Simulation summary

ordered InP₀.₂₅As₀.₂₅Sb₀.₅ in C2 was studied in DFT-PBEsol, where its ΔE relative to the P4̄m2 configuration equals -5.493 meV per atom.

Within WC, NiSiP2 in R3m (remark: doubtful: it includes the strain energy of another functional's geometry) is found to have a ΔE relative to the P4̄m2 configuration of 30.70 meV per atom.